Computed values

compound  space group  case  theory  remark  magnetic moment per atom [μB per atom]  experiment
Pd4Ni  I4/mmm  -  vdW-DF-cx  -  0.3  -
FeCo4  I4/m  (110) surface, 13.2 Å film  WC  -  2.0  -
Mn3B2 (101)  P4/mbm  5.1 Å thin film  r2SCAN  -  1.2  -
Mg3Mn2SnBr18  P-1  -  HSE06  -  0.2  -
BaAuNiF6  C2  -  HSE06  -  0.1  -
Sc2Co3Ga (10-10)  P6_3/mmc  12.9 Å thin film  HISS  -  0.6  -
TlNi3O6 (100)  C2/m  9.4 Å thin film  PBEsol  -  0.2  -
TaRuCoGa (110)  F-43m  4.3 Å thin film  HSE06  -  0.2  -
Fe5CoAl6  Cmmm  -  r2SCAN+rVV10  -  0.5  -
vanadium(IV) sulfide (VS2)  Cmce  2D sheet, 2-layer  mBEEF  -  0.3  -
VSn2S4Se2  C2/m  2D sheet, 2-layer  rev-vdW-DF2  -  0.1  -
Co3Ni (100)  Pmmn  7.9 Å thin film  PBEsol  -  1.4  -
CoPt2 (001)  I4_1/amd  11.4 Å thin film  r2SCAN+rVV10  -  0.9  -
YFePdSi2 (100)  I-4m2  5.9 Å thin film  HISS  doubtful  0.7  -
ScCo2Sn  P4/mmm  -  r2SCAN  -  0.3  ScCo2Sn (Fm-3m): saturation moment per atom = 0.255 μB (at 4.2 or 5 K)
Fe2IrAl3 (110)  P4/mmm  8.2 Å thin film  HSE06  -  0.9  -
UPdIn  P-62m  -  PBEsol  -  0.8  saturation moment per atom = 0.1 μB (ZrNiAl type, single crystal, square-up +-++- structure below 8.5 K, neutron diffraction)
antiperovskite tetramanganese nitride  -  -  HSE06  -  3.0  saturation moment per atom = 0.2 μB
NpTe  Fm-3m  (110) surface, 8.6 Å film  HSE12s  doubtful  2.3  -
Pt4NiAg  P4/mmm  -  r2SCAN  -  0.3  -
InZnVF6  P312  (11-20) surface, 8.0 Å film  PBEsol  -  0.2  -
InMnVF6  P312  (11-20) surface, 8.2 Å film  r2SCAN  -  0.8  -
RhPd4Ni4  -  (100)-cut slab, roughly 8 angstroms thick, using the ordered phase's crystallographic axes  PBEsol  -  0.6  -
Pd3Ni  -  (0001)-cut slab, around 9 Å in thickness  LDA  -  0.4  -
LiRaFeF6  P312  (11-20) surface, 10.6 Å film  EV93  -  0.6  -
Co2NiCu  I-4m2  (100) surface, 5.3 Å film  PBEsol  -  1.0  -
Fe2Pd8Sb (110)  C2/m  7.6 Å thin film  HSE06  -  0.7  -
Pd2NiAu (110)  P4/mmm  3.9 Å thin film  PBEsol  -  0.4  -
Fe5Ir (110)  P4/mmm  7.9 Å thin film  r2SCAN  -  2.5  -
Ru5Ni6Co  Immm  -  PBEsol  -  0.1  -
YbMn2Ge2 (100)  I4/mmm  5.8 Å thin film  HISS  -  1.4  -
VSiO3 (001)  C2/c  7.4 Å thin film  PBEsol  not the ground state  0.5  -